First-principles data

[RPBE + transition-state theory with r²SCAN vibrations] calcium monosilicide (CaSi) [Cmcm], point defect Caᵢ (remark: the same calculation in r2SCAN missed its lab check on diffusion in compounds): log10 of the defect's own diffusion coefficient in cm²/s at 300 °C (along c) = -10.6
[r²SCAN + transition-state theory with r²SCAN vibrations] Cu adatom on Al/Cu-terminated D513 Cu2Al3(11-20), without surface reconstruction (remark: this method missed its lab check on pure metals' adatoms; this ideal face wouldn't be stable in equilibrium; the path runs obliquely to this direction): log10 of the defect's own diffusion coefficient in cm²/s at 300 °C (along [001]) = -16.4
[PBEsol + transition-state theory with an assumed prefactor] AlRe₂ [I4/mmm], point defect V_Re (remark: the same calculation in r2SCAN missed its lab check on diffusion in compounds; the path's top is no true saddle, so the barrier is a little low): log10 of the defect's own diffusion coefficient in cm²/s at 300 °C (in the basal plane) = -19.8
[r²SCAN + transition-state theory with r²SCAN vibrations] Al6Re [Cmcm], Al vacancy (remark: this method missed its lab check on diffusion in compounds): log10 of the defect's own diffusion coefficient in cm²/s at 300 °C (along b) = -7.9
[RPBE + transition-state theory with r²SCAN vibrations] Al3V [I4/mmm], Al vacancy, D022 structure (remark: the same calculation in r2SCAN missed its lab check on diffusion in compounds): log10 of the defect's own diffusion coefficient in cm²/s at 300 °C (along c) = -10.7
[r²SCAN + transition-state theory with r²SCAN vibrations] isolated Al adatom on C15-structured Al₂Lu(100) with Lu termination, unreconstructed surface, lowest-energy termination (remark: this method missed its lab check on pure metals' adatoms; uses lower magnetic states in which it wasn't relaxed; this ideal face wouldn't be stable in equilibrium): log10 of the defect's own diffusion coefficient in cm²/s at 300 °C (along the faster of two perpendicular surface axes) = -9.4
[PBEsol + transition-state theory with r²SCAN vibrations] silicon vacancy on the silicon-terminated (211) face of Ta₂Si in the CuAl₂ structure, without surface reconstruction (remark: the same calculation in r2SCAN missed its lab check on pure metals' adatoms; its lowest form is Ta vacancy plus Ta on Si's site; another, rearranged cut of this plane is lower; this ideal face wouldn't be stable in equilibrium): log10 of the defect's own diffusion coefficient in cm²/s at 300 °C (along [-111]) = -23.2, log10 of the surface mass-transport diffusivity δD in cm³/s at 100 °C (along [-111], stoichiometric crystal) = -59.9, log10 of the surface mass-transport diffusivity δD in cm³/s at 300 °C (along [-111], stoichiometric crystal) = -42.1, log10 of the surface mass-transport diffusivity δD in cm³/s at 400 °C (along [-111], stoichiometric crystal) = -37.2
[r²SCAN + transition-state theory with r²SCAN vibrations] LiAl₃ [Pm-3m], V_Al–V_Li complex (remark: this method missed its lab check on diffusion in compounds; its lowest form is 2 × Li vacancy plus Li on Al's site): log10 of the defect's own diffusion coefficient in cm²/s at 300 °C = -8.0
[RPBE + transition-state theory with r²SCAN vibrations] tantalum trialuminide (Al₃Ta) [I4/mmm], Al_Ta-V_Ta pair, Al3Ti-type structure (remark: the same calculation in r2SCAN missed its lab check on diffusion in compounds): log10 of the defect's own diffusion coefficient in cm²/s at 300 °C (along c) = -43.8
[r²SCAN + transition-state theory with r²SCAN vibrations] the La adatom on Si-terminated ThSi2-type LaSi2(112), ideal cut, lowest-energy termination (remark: this method missed its lab check on pure metals' adatoms; uses lower magnetic states in which it wasn't relaxed; this ideal face wouldn't be stable in equilibrium): log10 of the defect's own diffusion coefficient in cm²/s at 300 °C (across [-110]) = -11.3, log10 of the surface mass-transport diffusivity δD in cm³/s at 100 °C (across [-110], stoichiometric crystal) = -65.7, log10 of the surface mass-transport diffusivity δD in cm³/s at 300 °C (across [-110], stoichiometric crystal) = -45.9, log10 of the surface mass-transport diffusivity δD in cm³/s at 400 °C (across [-110], stoichiometric crystal) = -40.4
[r²SCAN + transition-state theory with r²SCAN vibrations] niobium trialuminide (Al₃Nb) [I4/mmm], Nb_Al-V_Al pair, Al3Ti-type structure (remark: this method missed its lab check on diffusion in compounds; uses lower magnetic states in which it wasn't relaxed): log10 of the defect's own diffusion coefficient in cm²/s at 300 °C (in the basal plane) = -15.4
[r²SCAN + transition-state theory with r²SCAN vibrations] hafnium monosilicide (HfSi) [Pnma], Hf_Si-V_Si pair (remark: this method missed its lab check on diffusion in compounds; uses lower magnetic states in which it wasn't relaxed): log10 of the defect's own diffusion coefficient in cm²/s at 300 °C (along a) = -32.0
[RPBE + transition-state theory with r²SCAN vibrations] TiAl₂ [Cmmm], V_Al–V_Ti complex, cell chosen so that a < b (remark: the same calculation in r2SCAN missed its lab check on diffusion in compounds; a lower path may exist): log10 of the defect's own diffusion coefficient in cm²/s at 300 °C (along c) = -15.9
[r²SCAN + transition-state theory with r²SCAN vibrations] W surface vacancy on bcc W(310), without surface reconstruction (remark: this method missed its lab check on pure metals' adatoms): log10 of the defect's own diffusion coefficient in cm²/s at 300 °C (across [001]) = -25.5, log10 of the surface mass-transport diffusivity δD in cm³/s at 100 °C (across [001]) = -50.7, log10 of the surface mass-transport diffusivity δD in cm³/s at 300 °C (across [001]) = -36.1, log10 of the surface mass-transport diffusivity δD in cm³/s at 400 °C (across [001]) = -32.0
[r²SCAN + transition-state theory with r²SCAN vibrations] the Pt adatom on Al/Pt-terminated fluorite PtAl2(110), ideal cut (remark: this method missed its lab check on pure metals' adatoms; this ideal face wouldn't be stable in equilibrium): log10 of the defect's own diffusion coefficient in cm²/s at 300 °C (across [-110]) = -25.0
[r²SCAN + transition-state theory with r²SCAN vibrations] Rh₂Si [Pnma], point defect V_Si (remark: this method missed its lab check on diffusion in compounds; a lower path may exist): log10 of the defect's own diffusion coefficient in cm²/s at 300 °C (along b) = -26.3
[RPBE + transition-state theory with r²SCAN vibrations] Al4Ca [I4/mmm], Al-Ca divacancy (remark: the same calculation in r2SCAN missed its lab check on diffusion in compounds; a lower path may exist; an unusually small prefactor, for which the harmonic approximation is untested): log10 of the defect's own diffusion coefficient in cm²/s at 300 °C (in the basal plane) = -15.6
[RPBE + transition-state theory with r²SCAN vibrations] ScAl [Pm-3m], Sc-Al divacancy (remark: the same calculation in r2SCAN missed its lab check on diffusion in compounds): log10 of the defect's own diffusion coefficient in cm²/s at 300 °C = -11.5
[r²SCAN + transition-state theory with r²SCAN vibrations] silicon vacancy on the silicon-terminated (101) face of NiSi in the MnP structure, as-cleaved surface cell kept, top atoms shifted to the lowest minimum found (remark: this method missed its lab check on pure metals' adatoms; this form of the face wouldn't be stable in equilibrium): log10 of the defect's own diffusion coefficient in cm²/s at 300 °C (along [010]) = -5.6, log10 of the surface mass-transport diffusivity δD in cm³/s at 100 °C (along [010], stoichiometric crystal) = -24.7, log10 of the surface mass-transport diffusivity δD in cm³/s at 300 °C (along [010], stoichiometric crystal) = -20.4, log10 of the surface mass-transport diffusivity δD in cm³/s at 400 °C (along [010], stoichiometric crystal) = -19.2
[RPBE + transition-state theory with r²SCAN vibrations] Si monovacancy on the mixed Si–Zr termination of C49-type ZrSi₂(001), without surface reconstruction (remark: the same calculation in r2SCAN missed its lab check on pure metals' adatoms; a lower path may exist; this ideal face wouldn't be stable in equilibrium): log10 of the defect's own diffusion coefficient in cm²/s at 300 °C (across [100]) = -20.9, log10 of the surface mass-transport diffusivity δD in cm³/s at 100 °C (across [100], stoichiometric crystal) = -51.2, log10 of the surface mass-transport diffusivity δD in cm³/s at 300 °C (across [100], stoichiometric crystal) = -36.4, log10 of the surface mass-transport diffusivity δD in cm³/s at 400 °C (across [100], stoichiometric crystal) = -32.2
[PBEsol + transition-state theory with r²SCAN vibrations] titanium monosilicide (TiSi) [Pnma], point defect V_Si (remark: the same calculation in r2SCAN missed its lab check on diffusion in compounds): log10 of the defect's own diffusion coefficient in cm²/s at 300 °C (along c) = -25.6
[RPBE + transition-state theory with r²SCAN vibrations] atomic Si adsorbed on the Ir/Si-terminated (010) facet of IrSi (structure type MnP), without surface reconstruction (remark: the same calculation in r2SCAN missed its lab check on pure metals' adatoms; the perfect crystal would probably distort at 0 K; this ideal face wouldn't be stable in equilibrium; the crystal distorts easily, so it may depend on the cell): log10 of the defect's own diffusion coefficient in cm²/s at 300 °C (along [100]) = -9.0
[r²SCAN + transition-state theory with r²SCAN vibrations] lutetium monosilicide (LuSi) [Cmcm], V_Lu–V_Si complex (remark: this method missed its lab check on diffusion in compounds; a lower path may exist): log10 of the defect's own diffusion coefficient in cm²/s at 300 °C (along b) = -18.6
[r²SCAN + transition-state theory with r²SCAN vibrations] AlCu₃ [Pmmn], point defect V_Cu, cell chosen so that a < b (remark: this method missed its lab check on diffusion in compounds): log10 of the defect's own diffusion coefficient in cm²/s at 300 °C (along c) = -9.7
[r²SCAN + transition-state theory with r²SCAN vibrations] titanium disilicide (TiSi₂) [Fddd], point defect V_Ti, a < b < c axis setting (remark: this method missed its lab check on diffusion in compounds): log10 of the defect's own diffusion coefficient in cm²/s at 300 °C (along a) = -34.4
[r²SCAN + transition-state theory with r²SCAN vibrations] Ru adatom on Ru/Si-terminated Pnma Ru2Si(010), without surface reconstruction (remark: this method missed its lab check on pure metals' adatoms; its lowest form is Ru on Si's site plus Si adatom; may include the magnetism of the slab's underside; uses lower magnetic states in which it wasn't relaxed; this ideal face wouldn't be stable in equilibrium): log10 of the defect's own diffusion coefficient in cm²/s at 300 °C (across [100]) = -9.6, log10 of the surface mass-transport diffusivity δD in cm³/s at 100 °C (across [100], stoichiometric crystal) = -39.6, log10 of the surface mass-transport diffusivity δD in cm³/s at 300 °C (across [100], stoichiometric crystal) = -28.7, log10 of the surface mass-transport diffusivity δD in cm³/s at 400 °C (across [100], stoichiometric crystal) = -25.6
[RPBE + transition-state theory with r²SCAN vibrations] lithium aluminide (LiAl) [Fd-3m], Al_Li-V_Li pair (remark: the same calculation in r2SCAN missed its lab check on diffusion in compounds): log10 of the defect's own diffusion coefficient in cm²/s at 300 °C = -4.8
[RPBE + transition-state theory with r²SCAN vibrations] isolated Al adatom on an (100)-oriented fcc Al surface, without surface reconstruction (remark: the same calculation in r2SCAN missed its lab check): log10 of the defect's own diffusion coefficient in cm²/s at 300 °C = -5.0, log10 of the surface mass-transport diffusivity δD in cm³/s at 100 °C = -18.6, log10 of the surface mass-transport diffusivity δD in cm³/s at 300 °C = -15.8, log10 of the surface mass-transport diffusivity δD in cm³/s at 400 °C = -15.0
[RPBE + transition-state theory with r²SCAN vibrations] Pd2Al3 [P-3m1], Pd on Al's site paired with one Al vacancy (remark: the same calculation in r2SCAN missed its lab check on diffusion in compounds; its lowest form is 2 × Al vacancy plus Pd interstitial; a lower path may exist): log10 of the defect's own diffusion coefficient in cm²/s at 300 °C (along c) = -10.9
[PBEsol + transition-state theory with r²SCAN vibrations] the Zr vacancy on Al-terminated L12 Al3Zr(110), ideal cut, lowest-energy termination (remark: the same calculation in r2SCAN missed its lab check on pure metals' adatoms; a lower path may exist): log10 of the defect's own diffusion coefficient in cm²/s at 300 °C (along [001]) = -24.4, log10 of the surface mass-transport diffusivity δD in cm³/s at 100 °C (along [001], stoichiometric crystal) = -62.9, log10 of the surface mass-transport diffusivity δD in cm³/s at 300 °C (along [001], stoichiometric crystal) = -43.3, log10 of the surface mass-transport diffusivity δD in cm³/s at 400 °C (along [001], stoichiometric crystal) = -37.9
[PBEsol + transition-state theory with r²SCAN vibrations] Al adatom on Al-terminated L12 Al3Sc(110), unreconstructed surface, lowest-energy termination (remark: the same calculation in r2SCAN missed its lab check on pure metals' adatoms): log10 of the defect's own diffusion coefficient in cm²/s at 300 °C (across [001]) = -7.6, log10 of the surface mass-transport diffusivity δD in cm³/s at 100 °C (across [001], stoichiometric crystal) = -21.5, log10 of the surface mass-transport diffusivity δD in cm³/s at 300 °C (across [001], stoichiometric crystal) = -17.2, log10 of the surface mass-transport diffusivity δD in cm³/s at 400 °C (across [001], stoichiometric crystal) = -16.0
[r²SCAN + transition-state theory with r²SCAN vibrations] pentatungsten trisilicide (W₅Si₃) [I4/mcm], point defect V_W (remark: this method missed its lab check on diffusion in compounds): log10 of the defect's own diffusion coefficient in cm²/s at 300 °C (in the basal plane) = -39.2